Simulation summary

Within DD-PBE0 on HSE06 geometries, Si replacing Al neighboring Ca replacing Al (SiAl–CaAl) in α-Al2O3 (R-3c, no. 167) (charge +2, spin 1, about C1 symmetry, nucleus: Al with 6 O at 1.80 to 2.20 Å, 2.2 Å from the atom with the most spin) is found to have an aluminum-27 nuclear quadrupole coupling eQV_zz/h of -6.85 MHz and a ∫(ρ↑ − ρ↓) dV over the atom's Voronoi cell of -0.007 electrons.

Vacancy-assisted Nb migration in hexagonal V2AlC (P6_3/mmc, no. 194) (on the Al sublattice, in a pair with one Al vacancy) was studied in r2SCAN, where its Nb magnetic moment in the lowest-energy configuration equals 0 μ_B, its ΔV_rel (ground state) equals 2.8 Å3, its minimum Nb-V distance in the ground state equals 2.74 angstrom and its minimum Nb-Al distance in the ground state equals 2.88 angstrom.

Within harmonic transition-state theory on optB88-vdW//rev-vdW-DF2, the reaction Mo(CH2CHCH2)Cp(CO)2* → Mo(CH2CHCH2)Cp(CO)* + CO* on Mo(110) precovered with 11.4 H per nm² (1.75 nm² cell) (remark: the same calculation in rev-vdW-DF2 missed its lab check on clean surfaces' barriers; an adsorbed state may be short-lived; the barrier may be far too high, as the top wasn't joined to the reactant; no saddle, as the path falls straight to the products; may be too fast, as any rise to the separated fragments isn't counted) is found to have a log10 of the forward rate constant in s⁻¹ at 200 °C of 7.3, a log10 of the forward rate constant in s⁻¹ at 300 °C of 8.4 and a log10 of the forward rate constant in s⁻¹ at 400 °C of 9.2.

A Cl atom (bonded to Ta; Cl-Ta 2.26 Å; one of 2 alike) of intact adsorbed TaCl5 on bare amorphous InGaZnO4 (coverage 0.86 per nm²) was studied in r²SCAN ΔSCF on r²SCAN+rVV10 geometries (remark: not checked against measurements; one small patch, and a learned potential made the glass; partly dissociated, with a bond stretched by over 18%; a bond of the surface opens), where its Cl 2p3/2 binding energy shift with respect to the mean Cl bonded to Ta in the free TaCl5 molecule (5 atoms) equals -0.65 eV, its initial-state Cl 2p3/2 core-level shift vs. Cl bonded to Ta in gas-phase TaCl5, averaged over 5 such atoms equals 0.18 eV and its core-hole screening (final-state) term of the Cl 2p3/2 shift relative to Cl bonded to Ta in gaseous TaCl5, a 5-atom average equals -0.83 eV.

Within r²SCAN+rVV10, Be+Zr co-substituted rocksalt AlN (cation-site fractions: 25% Be, 25% Zr) (zero external stress, random alloy modelled by one Al24Be12Zr12N48 SQS) is found to have an average Bader charge per Al atom of 2.52 e, an average Bader charge per Zr atom of 2.37 e, an average Bader charge per Be atom of 1.73 e and an average Bader charge per N atom of -2.29 e.

Within PBEsol on HSE06 geometries, Bi on Ge's site next to S on Ge's site in diamond-cubic Ge (Fd-3m) (at the measured lattice, charge 0, spin 1/2, about Cs symmetry, nucleus: Ge with 3 Ge at 2.44 to 2.47 Å and 1 S at 2.67 Å, with the most spin) (remark: this charge is never the stable one; sensitive to the k-mesh; the isotropic part lacks core polarization) is found to have an isotropic ⁷³Ge hyperfine constant of -172 MHz and a uniaxial part (A∥ − A_iso)/2 of the Ge-73 hyperfine tensor of -11.1 MHz.

Within r²SCAN+rVV10 with HSE06 band edges, interstitial Zn (Zn_i) in antimonselite (Sb2Se3) (remark: a lower state may be missing) is found to have a (0/2+) transition level above the valence band of 0.86 eV and a (0/2+) transition level below the conduction band of 0.55 eV.

Within HSE06, Cd replacing Si (CdSi) in 4H-SiC (4H polytype, charge +1, spin 3/2, on the hexagonal site of Si, about C3v symmetry, nucleus: Si with 4 C at 1.86 to 1.89 Å, 1.86 Å from the atom with the most spin, mean of 6 alike) (remark: the isotropic part lacks core polarization) is found to have a ²⁹Si Fermi contact term of 8.40 MHz and an anisotropic ²⁹Si hyperfine constant b (A∥ = a + 2b) of -0.38 MHz.

Within r²SCAN+rVV10 on rev-vdW-DF2 geometries, an ordered monolayer of the alcohol C8H18O (R-OH → RO* + ½ H2, R = octyl) on bare Rh(111) surface (1-molecule cell, 4.02 molecules/nm²) (remark: not checked against measurements) is found to have a grafting energy per molecule from the vapour onto the ungrafted surface (favourable when negative) of -1.10 eV and a work function of the bare surface of 5.24 eV.

Within PBEsol (partly with r²SCAN force constants) + T-matrix and Boltzmann transport, Cl replacing N (ClN) in c-BN (BTE-RTA at 300 K, neutral defect density of 1e20 cm^-3) (remark: the same calculation in r2SCAN missed its lab check; from a small supercell, whose images affect the defect strongly) is found to have a frequency below which phonons carry 50% of the heat of 5.3 THz and a cutoff phonon mean free path for 50% accumulation of κ_lat of 610 nm.

Within HSE06, Zr replacing Hf neighboring Ta replacing Hf (ZrHf–TaHf) in orthorhombic HfO2 (Pca2_1, no. 29) (charge -1, spin 1, about C1 symmetry, nucleus: Zr with 7 O at 2.06 to 2.32 Å, part of the defect, 3.34 Å from the atom with the most spin) (remark: hardly checked against measurements for such a metal; the electron may be partly the host's own; the isotropic part lacks core polarization) is found to have a ⁹¹Zr anisotropic hyperfine coupling constant b (A∥ = a + 2b) of -0.62 MHz.

An O atom (bonded to 3 Ga; 3.29 Å from the defect) at an O vacancy (charge 0; the missing O was bonded to 3 Ga; nearest metals Ga at 1.6 Å, Ga at 1.7 Å, Ga at 1.8 Å, Ga at 3.2 Å and Ga at 3.4 Å) in amorphous Ga2O3 (a-Ga2O3) was studied in HSE06 on r²SCAN geometries (remark: such values missed their lab check; a learned potential made the glass), where its C_Q (e²qQ/h) of ¹⁷O equals 4.73 MHz.

Within r2SCAN, a Zn atom (neighbours O at 1.92, 1.95, 1.97 and 2.13 Å; nearest metal Zn at 2.94 Å; 2.45 Å from the defect) at interstitial H (charge +1; as a hydroxyl; nearest metals Zn at 2.4 Å, Zn at 2.4 Å, Zn at 2.5 Å, Zn at 2.8 Å and Zn at 2.8 Å) in amorphous In-Zn oxide (In:Zn = 1:5) (remark: not checked against measurements; a learned potential made the glass; without the cell's charged background, about 0.2 eV higher per unit of positive charge; with the core hole its sign may differ) is found to have a Zn 1s XPS binding energy shift (initial-state approximation) referenced to the mean of all Zn sites in the defect-free film of -0.08 eV and a change in the atom's initial-state Zn 1s binding energy on introducing the defect of -0.73 eV.

Within rev-vdW-DF2, an ordered monolayer of the thiol C7H8S (R-SH → RS* + H*, R = benzyl, H* on a surface anion) on bare anatase TiO2(101) (3.45 molecules per nm², 2 per cell) (remark: this kind of calculation missed its lab check; such changes were mostly too negative; protons moved, so the layer isn't quite the equation's product) is found to have a work function shift ΔΦ on coating (vacuum-level step, excluding band bending) of -1.49 eV.

Within HSE06 ΔSCF, a Si atom (bonded to 4 O at 1.59 to 1.82 Å; 2.9 Å from the defect's centre; 6.1 Å into the amorphous SiO2 from the other interface) at an O vacancy (charge +2; 4.6 Å into the amorphous SiO2 from the interface) in a stack of o-Hf0.5Zr0.5O2(100) on a-SiO2 (remark: atoms' shifts narrowly missed their lab check; one small model of the interface; the alloy is an ordered stand-in; atoms move off their sites; the frozen core made Si's shifts 12% too large in test molecules; not converged with the cell's size) is found to have a Si 2p core-level shift (CLS) referenced to the same atom in the defect-free cell of 1.52 eV.

Within HSE06, N replacing O neighboring La replacing Zr (NO–LaZr) in baddeleyite (ZrO2) (charge -1, spin 1/2, on the O site with 4 Zr at a mean 2.21 Å, about C1 symmetry, nucleus: Zr with 6 O at 2.05 to 2.36 Å and 1 N at 2.19 Å, 2.19 Å from the atom with the most spin) (remark: this charge is never the stable one; the isotropic part lacks core polarization) is found to have a ⁹¹Zr anisotropic hyperfine coupling constant b (A∥ = a + 2b) of -1.10 MHz.

Vacancy-assisted Bi migration in hexagonal Hf (P6_3/mmc, no. 194) (on the Hf sublattice, in a pair with one Hf vacancy) was studied in RPBE on r²SCAN geometries (remark: not checked against measurements), where its in-plane migration barrier, (001) plane equals 0.83 eV, its upper limit on the migration energy for diffusion in all three dimensions equals 1.06 eV, its peak energy of the highest impurity–vacancy exchange step, measured from the most strongly bound impurity–vacancy pair equals 0.78 eV and its solute–vacancy binding energy (positive = attractive) equals 0.34 eV.

the reaction Ir(MeCp)(chd)* → Ir(chd)* + (MeCp)* on Ir(111) precovered with 7.4 O per nm² (1.61 nm² cell, chd: 1,3-cyclohexadiene) was studied in harmonic transition-state theory on rev-vdW-DF2 (remark: this method missed its lab check on clean surfaces' barriers; the path may rise further; any barrier to entering the layer is left out; only an estimate, as no saddle converged; may be too fast, as any rise to the separated fragments isn't counted), where its log₁₀ of the reaction probability per gas-surface collision at 300 °C, without blocking by the layer equals -4.2.

Zn replacing Sn neighboring Sb replacing Sn (ZnSn–SbSn) in tetragonal rutile SnO2 (charge +1, spin 1, about C1 symmetry, nucleus: Sn with 6 O at 2.00 to 2.14 Å, 2.14 Å from the atom with the most spin) was studied in DD-PBE0 on HSE06 geometries (remark: the isotropic part lacks core polarization), where its a_iso(¹¹⁹Sn) equals 71.3 MHz and its ¹¹⁹Sn dipolar hyperfine coupling T (A∥ = a_iso + 2T) equals 2.63 MHz.

Within PBEsol on r²SCAN geometries, silver in place of an nickel atom in amorphous Ni60Nb40 (arithmetic mean over sites) (remark: the same calculation in r2SCAN missed its lab check; a learned potential made the glass; only 1 site gave a value; sites were chosen for an easy hop of the host's atom) is found to have a ΔQ relative to Ni self-diffusion (ΔE_m − E_b, vacancy mechanism, E_b > 0 for attraction) of -0.48 eV.

Within r²SCAN-D4/SMD//B3LYP-D4, the NH3-assisted SiH(OH)2-NHSiH3 + H2O reaction (aqueous Si–N cleavage, silicon nitride cluster model) (with 3 extra explicit water molecules and 1 M etchant, via an associative route) (remark: this method missed its lab check; in ωB97M-V/SMD it lies below a neighboring minimum, so is no barrier from that side) is found to have a ΔG‡ for Si-N bond cleavage via TS3 measured from the separated reactants at 25 °C of 17.8 kJ/mol.

Within rev-vdW-DF2, the band of the Si-Si stretch of SiH3 bonded to Si (mixed with the Ge-Si stretch of SiH2 bonded to Ge and Si; one mode per cell) at the reacting site after the step Si2H6(g) → Si2H5* + H* (at two bonded surface atoms (bare Si and bare Ge)) on H-terminated Si(110) (apart from the reaction site) (supercell cross-section 1.3 nm²) (remark: the product may have lower forms) is found to have a vibrational frequency in the harmonic approximation of 434 cm-1.

Within DD-PBE0 on HSE06 geometries, Al on Hf's site next to W on Hf's site in HfZrO4 (Pc) (polar orthorhombic phase, Hf and Zr in alternate (001) planes, charge -2, spin 3/2, about C1 symmetry, nucleus: O with 2 Zr at 2.01 to 2.14 Å and 1 W at 2.07 Å, 2.07 Å from the atom with the most spin) is found to have an a_iso(¹⁷O) of -2.72 MHz, an electron–nuclear dipolar coupling constant T for ¹⁷O (A∥ = A_iso + 2T) of 1.91 MHz and a ∫(ρ↑ − ρ↓) dV over the atom's Voronoi cell of 0.106 electrons.

a near-interface arsenic vacancy in the Al2O3/In-terminated InAs(001) stack (2.0 Å into the InAs from interface 1, the upper cation-terminated (001) face of InAs against Al2O3, at a site bonded to 4 In, Fermi level at the VBM of InAs, against grey As) was studied in HSE06 (remark: one site in one model; includes a wider rearrangement of the stack; not checked against measurements), where its formation energy, charge state -2 equals 4.75 eV.

a single Na adatom on Ru(0001), with a full layer of H in fcc hollows was studied in r²SCAN+rVV10, where its d_min(adatom–H) at the saddle point of the lowest-energy hopping path equals 2.23 angstrom, its z_TS − z_top(clean) for the lowest-barrier hop equals 1.74 angstrom, its Bader charge at the transition state for the most favourable hop equals 0.89 e and its adatom spin moment magnitude (Hirshfeld) at the lowest-barrier hopping saddle point equals 0.00 μ_B.

The band of the antisymmetric C-H stretch of CH3 bonded to N (the higher in wavenumber of 2 such; 5 modes per cell) at the reacting site after the step O-H* + Mo(NMe2)4 → O-Mo(NMe2)3* + HNMe2 on Q³ α-cristobalite SiO2(101) surface (4.9 SiOH nm⁻²) (supercell cross-section 1.6 nm²) was studied in r²SCAN+rVV10 (remark: not checked against measurements; the product may have lower forms), where its infrared intensity I_⊥ (per cell, field perpendicular to the surface plane) equals 5.6 km/mol.

Within transition-state theory with Eckart tunneling on r²SCAN-D4//ωB97X-D3(BJ), the gas-phase ligand exchange Hf(N(CH3)2)3Cp + AlCl3 → Hf(N(CH3)2)3Cl + AlCpCl2 (remark: not checked against measurements; overstated, as the saddle lies below the reactants; the pair may be trapped as a complex) is found to have a log10 k at 100 °C (high-pressure limit, k in cm³ molecule⁻¹ s⁻¹) of -10.7, a log10 k at 200 °C (high-pressure limit, k in cm³ molecule⁻¹ s⁻¹) of -12.0, a log10 k at 300 °C (high-pressure limit, k in cm³ molecule⁻¹ s⁻¹) of -12.9 and a log10 k at 400 °C (high-pressure limit, k in cm³ molecule⁻¹ s⁻¹) of -13.5.

Within HISS, Al on Ga's site near the interface of Al2O3 on GaN(0001) (3.5 Å into the GaN from interface 1, the Ga face, (0001), of GaN against Al2O3, at a site bonded to 4 N, Fermi level at the VBM of GaN, against fcc Al and α-Ga) (remark: one site in one model; a hybrid's energy for a metal is a doubtful reference; not checked against measurements) is found to have a formation energy, charge state 0 of -1.92 eV.

Within r2SCAN, a vacant Ga site neighboring Mg replacing Ga (VGa–MgGa) in zinc-blende GaP (F-43m, no. 216) (defect charge of -2) is found to have a mean QTAIM charge q(Ga) of 2 atoms 4.2 Å from the centre of the defect of 0.77 e, a Bader charge of one P atom 4.2 Å from the defect center of -1.00 e, a Bader charge of one Ga atom 4.8 Å from the defect center of 0.77 e and a Bader charge of one Ga atom 5.2 Å from the defect center of 0.78 e.

Ca replacing vanadium (Ca_V) in hexagonal VN (P-6m2, no. 187) was studied in RPBE on r²SCAN geometries (remark: not checked against measurements; a structure wasn't relaxed in its final electronic state), where its solution energy of Ca relative to bulk Ca and bulk V equals 4.70 eV.

gaseous PtCpMe3 (name: (cyclopentadienyl)trimethylplatinum) was studied in binary-encounter-Bethe (BEB) theory on G0W0 levels//ωB97X-D3(BJ) (remark: not checked against measurements), where its ionization rate constant K_iz for Maxwellian electrons at T_e = 2 eV equals 1.3e-15 m³/s, its ionization rate constant K_iz for Maxwellian electrons at T_e = 3 eV equals 8.5e-15 m³/s, its ionization rate constant K_iz for Maxwellian electrons at T_e = 5 eV equals 4.8e-14 m³/s and its ionization rate constant K_iz for Maxwellian electrons at T_e = 10 eV equals 2.3e-13 m³/s.

Within HSE06 on r²SCAN geometries, an O atom (bonded to 3 Ga; 3.04 Å from the defect) at an O vacancy holding one H (charge +1; as H on metal; the missing O was bonded to 3 Ga; nearest metals Ga at 1.9 Å, Ga at 2.1 Å, Ga at 2.4 Å, Ga at 3.4 Å and Ga at 3.6 Å) in indium gallium oxide (amorphous, 1 In per 5 Ga) (remark: such values missed their lab check; a learned potential made the glass; includes a lasting rearrangement of the glass) is found to have a C_Q (e²qQ/h) of ¹⁷O of 7.14 MHz.